First-principles data

Fe₆PtNi (space group Fm-3m) (+2.25% biaxial strain in the (110) plane, other dimensions held) was studied in PBEsol+DMFT, where its largest lasting moment of a d shell in the paramagnet equals 2.062 μB and its largest instantaneous moment of a d shell equals 2.522 μB. Within PBEsol+DMFT, Mn₂AlB₂ MAB phase (space group Cmmm) (-2.4% biaxial strain in the (100) plane) is found to have a largest lasting moment of a d shell in the paramagnet of 0.370 μB, a largest instantaneous moment of a d shell of 1.825 μB and a mass enhancement of the quasiparticles of 1.512. Within PBEsol+DMFT, V₂Mo₂SeTe₇ (space group P3m1) (on the lattice of W2Mo2SeTe7) is found to have a largest lasting moment of a d shell in the paramagnet of 0.777 μB, a largest instantaneous moment of a d shell of 2.019 μB and a mass enhancement of the quasiparticles of 1.730. Within PBEsol+DMFT, Mn₂Fe₃Co₅ (space group P4/mmm) is found to have a largest lasting moment of a d shell in the paramagnet of 1.503 μB, a largest instantaneous moment of a d shell of 2.241 μB and a mass enhancement of the quasiparticles of 2.382. Within PBEsol+DMFT, SnSiNi₆Ge₄ (space group P6/mmm) is found to have a largest lasting moment of a d shell in the paramagnet of 0.046 μB, a largest instantaneous moment of a d shell of 0.984 μB and a mass enhancement of the quasiparticles of 1.153. FeNi5 (space group P4/mmm) (+1% biaxial strain in the (001) plane) was studied in PBEsol+DMFT, where its largest lasting moment of a d shell in the paramagnet equals 2.216 μB and its largest instantaneous moment of a d shell equals 2.593 μB. Co3NiAl2 (space group Cm) was studied in PBEsol+DMFT, where its largest lasting moment of a d shell in the paramagnet equals 0.612 μB, its largest instantaneous moment of a d shell equals 1.528 μB and its mass enhancement of the quasiparticles equals 1.829. Within PBEsol+DMFT, KYCoCl₆ (space group P312) is found to have a largest lasting moment of a d shell in the paramagnet of 2.867 μB and a largest instantaneous moment of a d shell of 2.891 μB. Within PBEsol+DMFT, W₂Ru₇Co (space group P3m1) is found to have a largest lasting moment of a d shell in the paramagnet of 0.419 μB, a largest instantaneous moment of a d shell of 1.584 μB and a mass enhancement of the quasiparticles of 1.287. Within PBEsol+DMFT, Mg5CoNi2O8 (space group P4/mmm) (remark: not the ground state) is found to have a largest lasting moment of a d shell in the paramagnet of 2.858 μB and a largest instantaneous moment of a d shell of 2.882 μB. HfTiMoPd (space group P4mm) (+1.2% biaxial strain in the (001) plane) was studied in PBEsol+DMFT, where its largest lasting moment of a d shell in the paramagnet equals 0.105 μB, its largest instantaneous moment of a d shell equals 1.737 μB and its mass enhancement of the quasiparticles equals 1.109. Within PBEsol+DMFT, Co₄Ga₃Pb (space group R-3m) is found to have a largest lasting moment of a d shell in the paramagnet of 0.254 μB, a largest instantaneous moment of a d shell of 1.391 μB and a mass enhancement of the quasiparticles of 1.505. Fe₂PtCoNi₄ (space group P4/mmm) was studied in PBEsol+DMFT, where its largest lasting moment of a d shell in the paramagnet equals 2.523 μB and its largest instantaneous moment of a d shell equals 2.748 μB. Co₂PdFe₂ (space group C2/m) was studied in PBEsol+DMFT, where its largest lasting moment of a d shell in the paramagnet equals 2.338 μB and its largest instantaneous moment of a d shell equals 2.640 μB. Within PBEsol+DMFT, Ti4WCu3 (space group P4/mmm) (-4.5% biaxial strain in the (100) plane) is found to have a largest lasting moment of a d shell in the paramagnet of 0.518 μB, a largest instantaneous moment of a d shell of 1.741 μB and a mass enhancement of the quasiparticles of 1.320. Within PBEsol+DMFT, VWFe (space group P4/nmm) is found to have a largest lasting moment of a d shell in the paramagnet of 1.227 μB, a largest instantaneous moment of a d shell of 2.077 μB and a mass enhancement of the quasiparticles of 2.752.